Simulation summary

* RhAl(110), Al/Rh-terminated: C$_2$H$_2$* → 2 CH*: harmonic transition-state theory on rev-vdW-DF2 (remark: this method missed its lab check on barriers) log₁₀ of the forward rate constant k$_f$ (s⁻¹) at 200 °C -7.7, log₁₀ of the forward rate constant k$_f$ (s⁻¹) at 300 °C -4.0, log₁₀ of the forward rate constant k$_f$ (s⁻¹) at 400 °C -1.5, log10 of the reverse rate constant in s⁻¹ at 300 °C, per site at unit coverages 7.4, log10 γ at 300 °C, γ = reaction probability per gas-surface collision -0.7
* reaction Ni(cyclo[C(CHCH3)CHCHCHCH])(EtCp)* → Ni(EtCp)* + cyclo[C(CHCH3)CHCHCHCH]* on Si-terminated NiSi2(111): harmonic transition-state theory on optB88-vdW//rev-vdW-DF2 (remark: the same calculation in rev-vdW-DF2 missed its lab check on barriers) log₁₀ of the forward rate constant k$_f$ (s⁻¹) at 200 °C 11.1, log₁₀ of the forward rate constant k$_f$ (s⁻¹) at 300 °C 11.4, log₁₀ of the forward rate constant k$_f$ (s⁻¹) at 400 °C 11.6, log10 of the reverse rate constant in s⁻¹ at 300 °C, per site at unit coverages -4.4
* reaction W(N(CH3)2)2* + H* → W(N(CH3)2)* + HN(CH3)2* on Si-terminated tetragonal WSi2(112): harmonic transition-state theory on RPBE//rev-vdW-DF2 (remark: only an estimate, as no saddle converged) log10 k$_{fwd}$ (s⁻¹ per site, unit coverages) at 200 °C 1.9, log10 k$_{fwd}$ (s⁻¹ per site, unit coverages) at 300 °C 4.1, log10 k$_{fwd}$ (s⁻¹ per site, unit coverages) at 400 °C 5.7, log10 of the reverse rate constant in s⁻¹ at 300 °C, per site at unit coverages 2.7
* bond scission of adsorbed COH that gives CO* and H* on rhodium (211): harmonic transition-state theory on RPBE//rev-vdW-DF2 log₁₀ of the forward rate constant k$_f$ (s⁻¹) at 200 °C 9.3, log₁₀ of the forward rate constant k$_f$ (s⁻¹) at 300 °C 9.8, log₁₀ of the forward rate constant k$_f$ (s⁻¹) at 400 °C 10.2, log10 of the reverse rate constant in s⁻¹ at 300 °C, per site at unit coverages 0.2